We ran DFT (PBEsol) on V substituting for Ti (next to 1 Rh and 12 Ti) in Ti5Rh (space group P4/mmm) (1 in 20) and found that its substitution energy E_sub is 0.2 eV. When the (001) surface of SrSeO4 (space group I41/a) (12.1 Å film) is calculated with DFT (PBEsol), the CBM depth below vacuum is 3.6 eV. When a (001)-oriented slab of WNiSi (~10 Å thick, indexed on the ordered crystal's axes, outermost W replaced by Co) is calculated with hybrid DFT (HSE06), the magnetic moment is 0.3 μ_B/atom. We ran DFT (PBEsol) on NbCo2 (10-10) (space group P6_3/mmc) (d_slab = 4.1 Å) and found that its magnetic moment is 0.3 μ_B/atom.